Cs2NaCoC6N6 (Fm-3m, cubic), (001)-plane biaxial strain: +1.2% by r2SCAN (remark: doubtful) -> mean electron effective mass 6.62 m_e
Ca2Zn4AlGa3 (C222) by optB86b-vdW -> density of states within about 0.2 eV of the Fermi level 0.328 states/eV per atom